Computed values

F-on-Se substitutional defect in suspended monolayer 2H-WSe2 subjected to 2% equibiaxial tension by r2SCAN+rVV10 with spin–orbit coupling (remark: such values missed their lab check) => ε(+/0) − Ev 0.41 eV, Ec − ε(+/0) 0.76 eV, ε(+1/0) − E_vac -4.76 eV, ε(0/-) − Ev 1.53 eV, Ec − ε(0/-) -0.37 eV, ε(0/-1) − E_vac -3.64 eV
Q³ α-cristobalite SiO2(101) surface (4.9 SiOH nm⁻²), band of the symmetric Hf-O stretch of O bonded to C and Hf (mixed with the O-C stretch of CH3 bonded to O; one mode per cell) at the reacting site before the step O-Hf(OMe)3* + H2O → O-Hf(OH)(OMe)2* + MeOH (earlier: Hf(OMe)4 monomer binds at O-H and loses OMe as MeOH), A_cell = 1.6 nm² by rev-vdW-DF2 => ⟨d⟩ of the stretching bonds 1.935 Å
bare Si(100) p(2x2) slab with tilted dimers, one impact of a neutral 25 eV Br atom, normal impact on a slab at 0 K, aimed 0.1 Å away from the topmost Si, with a top Si atom 0.10 Å off the incident axis and another Si, 1.4 Å deep, 1.82 Å off it, signed depth from the topmost host atom, negative outward by r2SCAN molecular dynamics (remark: one trajectory, not a mean) => net potential-energy increase ΔEp after 1.1 fs -0.60 eV, net potential-energy increase ΔEp after 9.1 fs -1.08 eV, net potential-energy increase ΔEp after 17 fs -2.15 eV, net potential-energy increase ΔEp after 24.7 fs -2.73 eV, net potential-energy increase ΔEp after 33 fs 4.34 eV, net potential-energy increase ΔEp after 48 fs 0.08 eV
GaN (gallium(III) nitride), lithium–magnesium defect pair (Li_Ga–Mg_Ga), total spin moment of 1 μB in the 0 charge state and 2 μB in the -1 charge state, with a metastable structure in the 0 charge state by HSE06 hybrid DFT (remark: may be a broken-symmetry spin state) => ε(0/-) − Ev 0.37 eV, Ec − ε(0/-) 2.84 eV
SiC (silicon carbide) [P63mc, hexagonal], C interstitial at the Si-core 90° basal Shockley partial dislocation, 4H polytype, Burgers vector 1/3⟨1-100⟩, line along ⟨11-20⟩, glide plane (0001), core structure: glide set, with the single-period reconstruction, one defect per 12.3 Å of line by r2SCAN meta-GGA (remark: this method missed its lab check in Si; may include the metastable core's own relaxation) => defect–dislocation interaction energy, attraction counted as positive, Fermi energy 0.51 eV above the valence band edge 3.67 eV, defect–dislocation interaction energy, attraction counted as positive, Fermi energy 2.07 eV above the valence band edge 4.39 eV
luzonite Ga3AlAs4 [P-43m], Ba on Al's site, an ordered alloy by r2SCAN meta-GGA => barium Bader net charge at a total defect charge of +1 1.27 e, barium Bader net charge at a total defect charge of 0 1.29 e, barium Bader net charge at a total defect charge of -1 1.29 e
reactant adduct in the vapor-phase ligand-exchange step ScH2Cl + SiH4 → ScH3 + SiH3Cl, multiplicity = 1 by ωB97X-D3(BJ) => Sc-Cl internuclear distance for the bond broken in going from reactants to products 2.30 Å, Sc-Cl Mayer bond order (bond broken by the reaction) 1.01, Si-H internuclear distance for the bond broken in going from reactants to products 1.51 Å, Si-H Mayer bond order (bond broken by the reaction) 0.78, Sc–H distance (bond formed in the reaction) 2.21 Å, Mayer bond index of the Sc-H bond that the reaction creates 0.17
RuSi (ruthenium monosilicide) [Pm-3m, cubic], yttrium diffusing by the vacancy mechanism, at a Si lattice site with a paired Si vacancy, rich limits bounded by the pure elements or by spontaneously forming vacancies, no competing compounds included by RPBE on r2SCAN geometries (remark: the same calculation in r2SCAN missed its lab check; diffusion in real samples may be far faster) => diffusion activation energy at the equilibrium vacancy concentration under Ru-rich conditions 2.29 eV, diffusion activation energy at the equilibrium vacancy concentration under Si-rich conditions 2.76 eV
β-Ga2O3 [C2/m], Al on Ga's site next to interstitial O, charge 0, at a 6-fold site of Ga and a 3-fold site of O, C1 symmetry, local vibrational mode: the only one, mainly a stretch of O-O by RPBE at r2SCAN's lattice (remark: its lab check passed, but had no case like this) => harmonic vibrational frequency (80-site supercell, single k-point) 970 cm-1
gaseous Rh(SiH2Cl)(acac)(cod)Cl, acac: acetylacetonate, cod: 1,5-cyclooctadiene by ωB97X-D3(BJ) (remark: a species has a lower, rearranged form) => dipole moment 5.24 D
gaseous GeMeBr3, name: tribromo(methyl)germane by G0W0@ωB97X-D3(BJ)//ωB97X-D3(BJ) => vertical ionization energy from occupied level 1 (counted from the HOMO, degenerate levels as one) 10.8 eV, vertical ionization energy from occupied level 2 (counted from the HOMO, degenerate levels as one) 10.9 eV, vertical ionization energy from occupied level 3 (counted from the HOMO, degenerate levels as one) 11.4 eV, vertical ionization energy from occupied level 4 (counted from the HOMO, degenerate levels as one) 13.0 eV, vertical ionization energy from occupied level 5 (counted from the HOMO, degenerate levels as one) 15.4 eV, vertical ionization energy from occupied level 6 (counted from the HOMO, degenerate levels as one) 17.5 eV
oxygen vacancy in amorphous Ga–Zn–O (Ga:Zn = 1:2), 28 sampled electron trap sites, EF at the CBM by HSE06 (relaxed in HSE06) (remark: a learned potential made the glass; not checked against measurements) => proportion of sites with a stable charge of +2 21 %
bare Co(0001), band of the C-H stretch of CH bonded to two C (2 modes per cell) at the reacting site after the step aniline → NHPh* + H* (aniline dissociates at a bond to H), 0.8 nm² cell by DFT (PBEsol) (remark: such values missed their lab check in r2SCAN+rVV10; the product may have lower forms) => intensity-weighted band centre (harmonic) 2941 cm-1
Hf-substituted wurtzite Al0.75Sc0.25N (cation-site fraction 6.25%) with compensating cation vacancies (cation-site fraction 2.08%), (0001) layer under equibiaxial strain of +2%, one Al32Sc12Hf3N48 special quasi-random cell, domain-wall-free polarity inversion through the h-BN-like layered structure by r2SCAN+rVV10 => average anion displacement during polarization switching, measured against the cations 0.811 Å, effective anion charge averaged over the switching path -3.10 e
Al0.25Ga0.75N/SiO2 heterostructure formed on the polar surfaces of Al0.25Ga0.75N, O atom (bonded to 1 Si at 1.60 Å and 1 Ga at 1.81 Å with an angle of 120°; 3.1 Å from the defect's centre; 0.9 Å into the amorphous SiO2 from the interface at the metal face (0001) of Al0.25Ga0.75N) at a Ga dangling bond (backed by three N) (charge 0; spin moment 1 μB; 0.5 Å into the Al0.25Ga0.75N from the interface at the metal face (0001) of Al0.25Ga0.75N) in a stack by PBEsol ΔSCF on HSE06 geometries (remark: atoms' shifts narrowly missed their lab check; one small model of the interface) => ΔEB^initial(O 1s) vs. the same atom without the defect 0.13 eV, ΔEB^final(O 1s), screening term only, vs. the same atom without the defect -0.12 eV
Co_i in amorphous Y2Si2O7, charge state 0, averaged over the lowest-energy site in each cell by r2SCAN+rVV10 on r2SCAN geometries (remark: not checked against measurements; a learned potential made the glass; the glass settled further in some cells) => dissolution energy relative to bulk Co 2.59 eV, solution energy referenced to the isolated Co atom -2.30 eV